BiSc<sub>2</sub>SbSe<sub>4</sub>Te<sub>2</sub>, two-dimensional crystal / GGA-PBEsol (remark: doubtful) / electron affinity: 3.3 eV
Hg<sub>4</sub>STe<sub>3</sub> in P-4m2 / PET-MAD-S 1.6 (machine-learned potential) (remark: without LO-TO splitting) / highest zone-center phonon: 203 cm-1